Simulation summary

According to WC, BaAlGaO₄ [P6₃] (remark: doubtful) has a hole effective mass (harmonic mean over directions) of 2.238 m₀.
According to rev-vdW-DF2, Ba2Ag3GaAl4 [P-4m2] has an average DOS within approximately ±0.4 eV of the Fermi level of 0.568 states/eV per atom.
At the PBEsol level, sodium incorporated on the calcium sublattice in potassium calcium trichloride [Cmcm] (1 of 6 replaced) shows a ΔE_sub of 4.9 eV.
According to r2SCAN, yttrium incorporated on the lanthanum sublattice (site 2 of 2) in La₆P₅S [C2/m] (1 of 18 replaced) has an average DOS within approximately ±0.4 eV of the Fermi level of 0.199 states/eV per atom.